DFT results

## a free-standing (011) film of 5 cation layers cut from polar orthorhombic (Pmn21) HfO2, indexed on a 3.4 × 5.1 × 3.8 Å cell, with 2 × (O replaced by NH) on each face per 43 Å² cell
r2SCAN+rVV10 results
remark: not checked against measurements; it may have no barrier to the lower form; only metastable
out-of-plane distance between metal-ion layers 1 and 2, numbered from the positively poled face: 3.000 angstrom
out-of-plane distance between metal-ion layers 2 and 3, numbered from the positively poled face: 3.046 angstrom
out-of-plane distance between metal-ion layers 3 and 4, numbered from the positively poled face: 3.034 angstrom
out-of-plane distance between metal-ion layers 4 and 5, numbered from the positively poled face: 2.991 angstrom

## distorted cubic TaN(100) without adsorbates, C atom (bonded to 3 F and C) of intact adsorbed CF3COOH, surface coverage 0.65 nm⁻²
RPBE ΔSCF on r2SCAN+rVV10 geometries results
remark: not checked against measurements; the thin slab distorts; the surface is metastable, as it has a lower form; the slab is probably too thin, so it may be 0.4 eV off
vacuum-referenced C 1s binding-energy shift (work function of the adsorbate-free surface added) vs. gas-phase CF3COOH (C bonded to 3 F and C): -3.86 eV

## HfO2, orthorhombic Pbca, antipolar, V_O site fraction 3.12%, uncompensated, lattice-matched to the (001) plane of the polar phase at +2% biaxial strain, in its own lowest-energy orientation, Hf32O62 supercell
r2SCAN+rVV10 results
remark: not checked against measurements
relative energy (polar Pca2_1 film = 0): -23.5 meV per formula unit

## TiC(100)-supported Bi_5 cluster (bare support), lowest-energy structure found, unreacted with the surface
RPBE results
remark: the same calculation in r2SCAN+rVV10 missed its lab check; a larger cell may hold a lower, longer shape
island binding energy per atom with respect to well-separated adatoms (> 0 if bound): 0.54 eV
E_detach (one atom to an isolated adatom): 0.58 eV
cohesive energy per atom of the adsorbed cluster, including its bonding to the surface, vs. free atoms (positive = bound): 2.20 eV
E_3 + E_2 − E_N (adsorbed clusters, N the total number of atoms): 0.17 eV

## tetragonal polymorph of Hf0.5Zr0.5O2 (P42/nmc) with 6.25% of its cation sites taken by Al and 6.25% by P, stress-free, Hf14Zr14Al2P2O64 SQS supercell, one configuration
HSE06 on r2SCAN+rVV10 geometries results
remark: not checked against measurements; the tetragonal cell is distorted, and is tetragonal only on average
theoretical bandgap (counting any defect levels): 5.78 eV

## protonolysis reaction W(CH3)6(g) + CH3OH(g) → W(CH3O)(CH3)5(g) + CH4(g)
ωB97X-D3(BJ) results
reacting W-C bond length in reactant 1: 2.13 angstrom
Mayer's bond order for the reacting tungsten-carbon bond in the first-listed reactant: 1.09
Hirshfeld partial charge on the W atom of the first reactant: 0.64 e
second reactant's reacting H–O bond length: 0.96 angstrom
MBO of the reacting H–O bond in reactant 2: 0.98

## Ar solute at the Σ9(114)[1-10] STGB in bcc Mo, most favorable segregation site, 1 solute per 0.84 nm²
r2SCAN meta-GGA results
shortest Ar–Mo interatomic distance involving the solute: 2.53 angstrom
Bader charge of the Ar solute: -0.19 e
argon solute atomic volume from Voronoi analysis: 20.5 Å³

## threefold-coordinated C with one dangling bond and three C neighbours, near the SiO2/diamond(111) interface, 0.7 Å into the diamond from interface 1, total charge 0, reaction: C• + HF → C-F + H
LC-ωPBE results
remark: one path at one site in one model; not checked against measurements
E_IS − E(DB⁰) − E(HF, gas): 0.00 eV
transition-state energy relative to the isolated neutral dangling bond and gas-phase HF: 3.44 eV
final-state energy relative to the isolated neutral dangling bond and gas-phase HF: 2.08 eV
ΔE(∞), reactants and products each at infinite separation: 1.96 eV